formula; symmetry; case; theory; remark; E_form [eV/atom]; measured
CsCdInCl6; P312, no. 149; -; PBEsol; -; -1.39; -
Ti2FeIr2CuGa2; I-4, no. 82; -; PET-OMat-S (machine-learned potential); -; -0.54; -
InYSe2; C2/c, no. 15; -; WC; doubtful: it includes the strain energy of another functional's geometry; -1.17; -
NiAg2Cu3Sn6; P3m1; -; PET-OMat-S (machine-learned potential); -; -0.04; -
ordered Mg0.5Zn0.5O; P3m1, no. 156; -; r2SCAN+D3(BJ); doubtful: it includes the strain energy of another functional's geometry; -2.32; -
ordered CdS0.25Se0.75; C2/m, no. 12; -; PBEsol; -; -0.48; -
Ca3N2; C2/m, no. 12; -; MACE-MPA-0 (machine-learned potential); -; -0.78; Ca3N2 (Ia-3): formation enthalpy = -435 kJ/mol, or -0.902 eV/atom (298 K)
NiAg6; I4/mmm, no. 139; -; PBEsol; -; 0.08; -
GaAl3BAs5; R3m; R3m order with 21% unlike pairs; HSE06; -; -0.36; -
Pb2Zn5S5Se2; R3m; -; PET-OMat-S (machine-learned potential); -; -0.61; -
AgPd3Au2Sn8; Pm; -; HSE06; -; -0.31; -
Hf3VSe8; R-3m, no. 166; -; r2SCAN+D3(BJ); doubtful: it includes the strain energy of another functional's geometry; -1.33; -